Compound & Space group & Theory & Peak p-type ZT at 900 K with the lattice thermal conductivity scaled from 300 K \\
\hline
PaCoGe & Pnma & derived from AMSET without the carriers' screening of phonons (r2SCAN's bands fitted to HSE06's, with spin-orbit coupling), and from the phonons' Boltzmann equation (r2SCAN) & 1.58 \\